First-principles data

When the reaction [C4H7O2]* + HfCl4 → Cl* + [C4H7O2]HfCl3 at a full inhibitor layer of butanoic acid (bound by nPrCOOH + NH2* → C4H7O2* + NH3; 4.3 per nm²) on a-Si3N4 surface bearing 4.3 NH2 groups and 4.3 NH groups per nm² (1.16 nm² cell) is calculated with r2SCAN+rVV10 (remark: an unconfirmed saddle; one patch of a glass that a learned potential made; the slab has a lower form), the reacting Hf-O distance at the transition state is 3.39 angstrom, the reacting Cl-Si distance at the transition state is 2.75 angstrom, the reacting Hf-Cl distance at the transition state is 2.73 angstrom and the reacting O-Si distance at the transition state is 1.74 angstrom.